First-principles data

Calculations on the gas-phase dissociation CuCp(OH) → Cu(OH) + Cp with B2GP-PLYP-D3(BJ)//ωB97X-D3(BJ) (remark: not checked against measurements; the double hybrid and the other functionals disagree) yield a bond dissociation energy at 0 K of 1.41 eV.
Calculations on a zirconium substitutional on silicon in α-quartz SiO2 (charge -1, spin 1/2, about C2 symmetry, nucleus: Zr with 4 O at 2.00 to 2.02 Å, part of the defect and with the most spin) with r²SCAN on HSE06 geometries (remark: hardly checked against measurements for such a metal; a lower, rearranged state exists; much of the isotropic part may be the PAW potential's error; the isotropic part is numerically unsure by about 3 MHz; the orbital term is left out, and may be large; the isotropic part lacks core polarization; in a test radical the isotropic part was over 25% off the all-electron value) yield an isotropic ⁹¹Zr hyperfine coupling a of -308 MHz.
With r²SCAN+rVV10, we obtain for Si(100) slab with HF uptake of 5.1 molecules per square nanometre, built from the bare p(2×2) surface with buckled dimers (surface area of 1.18 nm² per cell) (remark: a rebuilt layer, which a real surface needn't reach; from a provisional projection) a mean H-Si ICOHP (added H bonded to 1 Si) of -6.13 eV and a mean H-Si bond order ICOBI (added H bonded to 1 Si) of 0.94.
With RPBE, we obtain for GaAs (No. 216) (under (001)[100] shear, all other stress components relaxed) (remark: not checked against measurements) an engineering shear strain at the peak stress of 28 %.
With DFT (r2SCAN), we obtain for Sb on Al's site in α-Al2O3 (R-3c) (charge -2, Sb relaxed off the site) a distance from Sb to O (the 3 nearest O among the neighbors of Sb and of its starting site) of 2.09 Å, a stretching force constant between Sb and O (the 3 nearest O among the neighbors of Sb and of its starting site) of 10.9 eV/Å², a distance from Sb to O (the 4th to 6th nearest O among the neighbors of Sb and of its starting site) of 2.79 Å and a stretching force constant between Sb and O (the 4th to 6th nearest O among the neighbors of Sb and of its starting site) of 2.4 eV/Å².
Calculations on a Zn atom (bonded to 3 O and 1 H; to 4 O without the defect; 1.75 Å from the defect) at an O vacancy holding one H (charge -1; as H on metal; the missing O was bonded to 1 In and 3 Zn; nearest metals Zn at 1.7 Å, Zn at 1.9 Å, Zn at 2.6 Å, In at 3.1 Å and Ga at 3.3 Å) in amorphous form of InGaZnO4 with DFT (r2SCAN) (remark: such values missed their lab check; a learned potential made the glass; metals trap two of the electrons, and in HSE06 such forms are almost never as stable as charge +1) yield a quadrupole coupling C_Q of ⁶⁷Zn of 23.8 MHz and a field-gradient asymmetry η of 0.33.
With r²SCAN-D4//ωB97X-D3(BJ), we obtain for the gas-phase dissociative electron attachment e⁻ + TaCl4(OMe) → TaCl4 + OCH3⁻ (remark: not checked against measurements) a thermochemical threshold energy at 0 K of 2.63 eV.
Calculations on Cu migration by the vacancy mechanism in Cu (Fm-3m) (path: a nearest-neighbour hop) with RPBE (remark: the same calculation in PBEsol missed its lab check) yield a lowest principal value of the saddle's elastic dipole less the ground state's orientation average (positive if it expands the crystal) of -0.6 eV, a middle principal value of the saddle's elastic dipole less the ground state's orientation average (positive if it expands the crystal) of 0.0 eV and a highest principal value of the saddle's elastic dipole less the ground state's orientation average (positive if it expands the crystal) of 4.9 eV.
With transition-state theory on optB88-vdW//r²SCAN+rVV10, we obtain for the reaction [C2H5O]* + Ru(EtCp)2 → EtCp* + [C2H5O]Ru(EtCp) (Ru(EtCp)2 = bis(ethylcyclopentadienyl)ruthenium) at a full inhibitor layer of ethanol (bound by EtOH → C2H5O* + ½ H2; 5.9 per nm²), less one molecule per cell, on bare molybdenum(110) (10 Pa gas pressure, 1.54 nm² cell) (remark: not checked against measurements; a lower path may exist; from a constrained structure, not a true saddle; the reference layer relaxed to a lower form; with estimated vibrations) a log10 of the rate constant of the reaction from the adsorbed state in s⁻¹ (250 °C) of -27.0.
Calculations on the transfer of one N(CH3)2 ligand from adsorbed Al(N(CH3)2)2Cl to the Al/Sc-terminated Al3Sc(111) surface to leave adsorbed Al(N(CH3)2)Cl with r²SCAN+rVV10//rev-vdW-DF2 (remark: this method puts whole depositions too far uphill) yield a reaction energy (each species adsorbed separately) of 0.19 eV.
With B3LYP-D4/C-PCM with no outer waters, we obtain for [Co(CH2N5)2(H2O)4](aq) (octahedral, quartet, ligand bound by 2 ring N; ligand, in any protonation state: 5-aminotetrazolate) a shortest bond length from Co to the ligand's ring N of 2.078 Å, a longest bond length from Co to the ligand's ring N of 2.088 Å, a shortest bond length from Co to water of 2.159 Å and a longest bond length from Co to water of 2.219 Å.
Calculations on a lanthanum substitutional on barium in tetragonal TiBaO3 with DD-RSH-CAM (remark: the perfect host is probably unstable at 0 K; less sure for a partly filled d or f shell; this method missed its lab check) yield a transition level above valence band (+1/0) of 3.66 eV and a transition level below conduction band (+1/0) of 0.70 eV.
Calculations on Au-doped Rh(111) with 0.25 ML Au substituted in the surface layer with DFT (PBEsol) (remark: the added element's arrangement is assumed) yield a work function of 5.4 eV.
With hybrid DFT (HSE06), we obtain for an orthorhombic Hf0.5Zr0.5O2 MIM capacitor with (111)-oriented TiN electrodes, 5.6 added O atoms per nm² and one N replaced by C (in the electrode, 1.1 Å from interface 1, coordinated by 6 Ti, 6.3×10¹³ cm⁻²) (remark: one site in one model; run without spin) a Bader charge of the C atom of -2.10 e.
Calculations on the aqueous cleavage of the B-O bond of [B(OH)F2-OSiH3]⁻ (a cluster model of borosilicate glass) by HF with H3O⁺ (3 further explicit waters, etchant at 1 mol/L, its parts already together, dissociative path) with ωB97M-V/SMD//B3LYP-D4 (remark: this method missed its lab check) yield a Gibbs energy barrier at 25 °C (largest rise from the reactants or any minimum reached first) of 41.9 kJ/mol and a log10 of the Eyring rate per bond in s⁻¹ (25 °C, 1 mol/L of preassociated etchant) of 5.4.
Calculations on the PH3 adsorbate on a Ni/Si-terminated NiSi(010) slab (bulk axes b < a < c) with detailed balance with unit sticking on optB88-vdW//rev-vdW-DF2 (remark: the same calculation in rev-vdW-DF2 missed its lab check on binding energies) yield a log10 of the desorption rate constant in s⁻¹ (200 °C) of 6.0, a log10 of the desorption rate constant in s⁻¹ (300 °C) of 7.6 and a log10 of the desorption rate constant in s⁻¹ (400 °C) of 8.7.
With PBEsol on r²SCAN geometries, we obtain for an aluminum substitutional on molybdenum in MoSi2 (No. 139) (remark: not checked against measurements; may not be converged with the cell's size) a solution energy (against bulk Al and bulk Mo) of 3.54 eV.
Calculations on the reaction SiH2(g) → SiH2* (addition to dangling bonds; the Si atom bridges the two sites) at an atom of a step's edge and the lower terrace's nearest (bare Si and bare C) on 4H-polytype SiC, (000-1) surface with bilayer steps, remaining dangling bonds terminated by H (A = 2.62 nm² per surface cell) with r²SCAN+rVV10 (remark: not checked against measurements; a structure isn't fully relaxed) yield a reaction energy (from the separated reactants to the product) of -5.33 eV.
Calculations on the gas-phase reaction SiH3(NMe2) → SiH4 + MeN=CH2 with PBE0-D3(BJ) yield a magnitude of the transition state's imaginary frequency of 956 cm-1, a C-H distance in the transition state (breaking bond) of 1.941 Å, a Si-N distance in the transition state (breaking bond) of 1.827 Å and a Si-H distance in the transition state (forming bond) of 1.755 Å.
With PBEsol on r²SCAN geometries, we obtain for an extra Al atom in amorphous HfSiO4 (Fermi level at mid-gap) (remark: not checked against measurements; a learned potential made the glass) a most stable charge state of 3 e.
With RPBE//rev-vdW-DF2, we obtain for Al–CH3CH(CH2)CH3 bond cleavage in Al(CH3CH(CH2)CH3)2Br* giving Al(CH3CH(CH2)CH3)Br* + CH3CH(CH2)CH3* on the Al termination of Al3Ti(110) (remark: this method puts whole depositions too far uphill) a reaction energy (each species adsorbed separately) of -0.49 eV.
With CCSD(T)//PBE0-D3(BJ), we obtain for the gas-phase reaction S(NEtMe)2 → S(NHMe)(NEtMe) + C2H4 (remark: not checked against measurements) an activation enthalpy at 298 K (one step) of 279.1 kJ/mol.
Calculations on an O atom (bonded to 1 In and 2 Zn; 2.88 Å from the defect) at an O vacancy holding one H (charge -1; as H on metal; the missing O was bonded to 1 In, 1 Ga and 2 Zn; nearest metals In at 1.4 Å, In at 2.1 Å, In at 2.1 Å, Zn at 3.0 Å and Ga at 3.4 Å) in amorphous In-Ga-Zn oxide (In:Ga:Zn = 4:2:3) with LAK on r²SCAN geometries (remark: such values missed their lab check; a learned potential made the glass; metals trap two of the electrons, and in HSE06 such forms are almost never as stable as charge +1) yield a quadrupole coupling C_Q of ¹⁷O of 4.04 MHz.
Calculations on an unsupported (100) nanosheet comprising 4 cationic layers of orthorhombic Pca21-ZrO2 (c-axis polarization, 2 H2O added to each side of the slab, in-plane cell area 26 Å²) with r²SCAN+rVV10 (remark: not checked against measurements) yield a change from the bulk in the spacing between cation layers 1 and 2 (counted from the surface, mean of both faces) of 1.0 % and a change from the bulk in the spacing between cation layers 2 and 3 (counted from the surface, mean of both faces) of 0.5 %.